First-principles data

* Pb3SnS3I2 in P3m1: r2SCAN+rVV10 ΔHf -0.6 eV/atom
* HfScI6 in R3: r2SCAN+rVV10 largest principal plasma frequency 1.15 eV, ωp,max/ωp,mid 1.0
* Pd4Mg2GeSi in P4/mmm: r2SCAN crystallographic density Dx 8.09 g cm⁻³, decomposition energy ΔEd (compound minus competing phases) 73 meV atom⁻¹, cohesive energy (E_coh) 4.12 eV/atom, N(EF) 0.36 per eV per atom
* KLiPo in P4/nmm: r2SCAN+rVV10 net magnetization 0.0 μ_B/atom